Calculated properties

## aqueous oxidation of the Si-As bond of SiF3-AsH2 (a cluster model of arsenic-doped silicon) by HO2⁻, alternative path (not the lowest found) via multi-step oxidation, 3 extra explicit waters, 1 M etchant
PBE0-D3(BJ)/SMD//B3LYP-D4 results
remark: this method missed its lab check; rough, as a constrained structure stands in for a saddle
largest free energy barrier at 25 °C measured from the reactants or any preceding minimum: 61.5 kJ/mol

## the aqueous cleavage of the Si-N bond of SiF3-N(CH3)SiH3 (a cluster model of SiCN) by HF, 3 further explicit waters, etchant at 1 mol/L, associative path
DLPNO-CCSD(T)/CBS//B3LYP-D4 plus ωB97M-V/SMD solvation results
remark: this method missed its lab check; ωB97M-V's Si-N barriers are far below those from measured etch rates
largest free energy barrier at 25 °C measured from the reactants or any preceding minimum: 52.8 kJ/mol
log10 of the pseudo-first-order Eyring rate constant per bond in s⁻¹ at 25 °C and 1 mol/L etchant: 3.5

## Ga–O bond cleavage in GaF₂(H₂O)-OGa(OH)₂(H₂O) (a cluster model of Ga₂O₃) by HCl in aqueous solution, reactants plus 3 explicit H2O, preformed etchant complex conc. 1 M, incoming group attaches to the metal first
LC-ωPBE-D3(BJ)/SMD//B3LYP-D4 results
remark: this method missed its lab check; the metal has fewer neighbors than in many solids, so may react far more easily than its film; the metal may hold too few waters; ωB97M-V's barriers on metals are below measured ones; forms with a further bridge, which can be much lower, were left out
largest free energy barrier at 25 °C measured from the reactants or any preceding minimum: 32.3 kJ/mol
common logarithm of the transition-state theory (TST) rate per bond per second with 1 molar pre-associated etchant at 25 °C: 7.1

## aqueous cleavage of the Si-Si bond of SiH(OSiH3)2-SiH3 (a cluster model of silicon's native oxide) by HF with H3O⁺, 3 extra waters included explicitly, relative to the preassociated etchant at 1 M, direct path without adduct, other than the lowest found
r2SCAN-D4/SMD//B3LYP-D4 results
remark: this method missed its lab check
largest free energy barrier at 25 °C measured from the reactants or any preceding minimum: 131.3 kJ/mol

## water-induced Zr–N bond breaking at an oxidized zirconium nitride surface under aqueous conditions (cluster model: ZrF₃-NHZr(OH)₃), 3 extra explicit H2O, pure water, hydrolysis reaction
ωB97M-V/C-PCM//B3LYP-D4 results
remark: this method missed its lab check; the metal has fewer neighbors than in many solids, so may react far more easily than its film; the metal may hold too few waters; ωB97M-V's barriers on metals are below measured ones; forms with a further bridge, which can be much lower, were left out
largest free energy barrier at 25 °C measured from the reactants or any preceding minimum: 66.1 kJ/mol
log10(k_Eyring/s⁻¹) per bond at 25 °C in pure water: 1.2

## Si(SiH₃)₃-Br + HF₂⁻ (Si-Br cleavage in water, cluster model of halogen-etched Si), 3 additional explicit water molecules, 1 M etchant, associative mechanism
DLPNO-CCSD(T)/CBS//B3LYP-D4 plus ωB97M-V/SMD solvation results
remark: this method missed its lab check; rough, as its top isn't a saddle
largest free energy barrier at 25 °C measured from the reactants or any preceding minimum: 24.5 kJ/mol
log10 of the pseudo-first-order Eyring rate constant per bond in s⁻¹ at 25 °C and 1 mol/L etchant: 8.5

## wet-etch step in which aqueous OH⁻ breaks the Mo-O bond of the MoO₃ cluster model MoO₂(OH)-OMoO₂OH, microsolvated by 3 additional H2O, c(etchant) = 1 mol/L, bond hydrolysis
ωB97M-V/C-PCM//B3LYP-D4 results
remark: this method missed its lab check; the metal has fewer neighbors than in many solids, so may react far more easily than its film; the metal may hold too few waters; ωB97M-V's barriers on metals are below measured ones; forms with a further bridge, which can be much lower, were left out
largest free energy barrier at 25 °C measured from the reactants or any preceding minimum: 38.9 kJ/mol
log10 of the pseudo-first-order Eyring rate constant per bond in s⁻¹ at 25 °C and 1 mol/L etchant: 6.0

## the aqueous cleavage of the Si-O bond of Si(OH)2-O in the ring Si(OH)2O(SiH2O)2 (a cluster model of strained SiO2) by H3PO4 with H3O⁺, 3 further explicit waters, etchant at 1 mol/L, its parts already together, an alternative to the lowest path found, associative path
LC-ωPBE-D3(BJ)/SMD//B3LYP-D4 results
remark: this method missed its lab check
largest free energy barrier at 25 °C measured from the reactants or any preceding minimum: 74.5 kJ/mol

## the aqueous cleavage of the Ge-Ge bond of GeH2(OH)-GeH3 (a cluster model of germanium) by water (helped by NH3), 3 further explicit waters, etchant at 1 mol/L, associative path
LC-ωPBE-D3(BJ)/SMD//B3LYP-D4 results
remark: this method missed its lab check; ωB97M-V's barriers for Ge and SiGe are far above those from measured etch rates
largest free energy barrier at 25 °C measured from the reactants or any preceding minimum: 119.8 kJ/mol
log10 of the pseudo-first-order Eyring rate constant per bond in s⁻¹ at 25 °C and 1 mol/L etchant: -8.2

## the aqueous cleavage of the Ga-N bond of Ga(OH)F(H2O)-NHGa(OH)2(H2O) (a cluster model of GaN) by H2O2 (keeping its O-O bond), 3 further explicit waters, etchant at 1 mol/L, a path on which the metal first binds the new group
r2SCAN-D4/SMD//B3LYP-D4 results
remark: this method missed its lab check; the metal has fewer neighbors than in many solids, so may react far more easily than its film; the metal may hold too few waters; ωB97M-V's barriers on metals are below measured ones; forms with a further bridge, which can be much lower, were left out
largest free energy barrier at 25 °C measured from the reactants or any preceding minimum: 70.0 kJ/mol
log10 of the pseudo-first-order Eyring rate constant per bond in s⁻¹ at 25 °C and 1 mol/L etchant: 0.5

## aqueous-phase scission of the molybdenum–oxygen bond in MoO₂(OH)-OMoO₂OH (a molecular model for MoO₃) by the F⁻ ion, 4 additional explicit water molecules, 1 M etchant, pathway in which the metal first binds the incoming group
ωB97M-V/C-PCM//B3LYP-D4 results
remark: this method missed its lab check; the metal has fewer neighbors than in many solids, so may react far more easily than its film; the metal may hold too few waters; ωB97M-V's barriers on metals are below measured ones; forms with a further bridge, which can be much lower, were left out
largest free energy barrier at 25 °C measured from the reactants or any preceding minimum: 48.6 kJ/mol
log10 of the pseudo-first-order Eyring rate constant per bond in s⁻¹ at 25 °C and 1 mol/L etchant: 4.3

## wet-etch step in which aqueous OH⁻ breaks the Si-H bond of the silicon model cluster SiH(SiH₃)F-H, 3 extra explicit H2O, [etchant] = 1 M, associative alternative to the lowest pathway found
DLPNO-CCSD(T)/CBS//B3LYP-D4 plus ωB97M-V/SMD solvation results
remark: this method missed its lab check; rough, as a constrained structure stands in for a saddle
largest free energy barrier at 25 °C measured from the reactants or any preceding minimum: 55.1 kJ/mol

## aqueous oxidation of the Si-H bond of Si(SiH₃)₂F-H (a cluster model of silicon) by H₂O₂ with F⁻, 3 additional explicit water molecules, 1 M preassociated etchant, stepwise oxidation
ωB97M-V/SMD//B3LYP-D4 results
remark: this method missed its lab check
overall free-energy barrier ΔG‡ (25 °C, largest climb from the reactants or any earlier minimum, even an off-pathway one): 84.0 kJ/mol
common logarithm of the transition-state theory (TST) rate per bond per second with 1 molar pre-associated etchant at 25 °C: -1.9

## the aqueous cleavage of the Zr-O bond of Zr(OH)3-OZr(OH)3 (a cluster model of ZrO2) by HF2⁻, 2 further explicit waters, etchant at 1 mol/L, a path on which the metal first binds the new group
ωB97M-V/SMD//B3LYP-D4 results
remark: this method missed its lab check; the metal has fewer neighbors than in many solids, so may react far more easily than its film; the metal may hold too few waters; ωB97M-V's barriers on metals are below measured ones; forms with a further bridge, which can be much lower, were left out
largest free energy barrier at 25 °C measured from the reactants or any preceding minimum: 61.2 kJ/mol
log10 of the pseudo-first-order Eyring rate constant per bond in s⁻¹ at 25 °C and 1 mol/L etchant: 2.1

## cleavage of the Si–O bond in the cluster model Si(NH₂)₃–OSiH₃ of silicon oxynitride by OH⁻ and N(CH₃)₄⁺ in water, explicit solvation by 3 extra waters, 1 molar etchant in preassociated form, associative channel
ωB97M-V/C-PCM//B3LYP-D4 results
remark: this method missed its lab check
largest free energy barrier at 25 °C measured from the reactants or any preceding minimum: 58.0 kJ/mol
common logarithm of the transition-state theory (TST) rate per bond per second with 1 molar pre-associated etchant at 25 °C: 2.6

## cleavage of the Si–N bond in the cluster model Si(OSiH₃)₂(NH₂)–NHSiH₃ of silicon oxynitride by OH⁻ and N(CH₃)₄⁺ in water, explicit solvation by 3 extra waters, 1 molar etchant in preassociated form, associative channel
ωB97M-V/C-PCM//B3LYP-D4 results
remark: this method missed its lab check; probably overstates the barrier, as another protonated group would leave first; ωB97M-V's Si-N barriers are far below those from measured etch rates
overall free-energy barrier ΔG‡ (25 °C, largest climb from the reactants or any earlier minimum, even an off-pathway one): 45.6 kJ/mol
common logarithm of the transition-state theory (TST) rate per bond per second with 1 molar pre-associated etchant at 25 °C: 4.8